First-principles data

We ran r2SCAN on one Br atom captured by the V monovacancy in hexagonal VSi2 (space group P6_222, #180) (remark: not checked against measurements; the lowest interstitial has a host atom off its site, which may take a high barrier to reach; in the undisturbed crystal it would dissolve less, bind to vacancies much more strongly and perhaps move faster) and found that its log₁₀(N_vac/N_host) for a trapped Br fraction of 0.5 at T = 100 °C is -53.7, its log₁₀(N_vac/N_host) for a trapped Br fraction of 0.5 at T = 400 °C is -30.0 and its log₁₀(N_vac/N_host) for a trapped Br fraction of 0.5 at T = 800 °C is -19.0.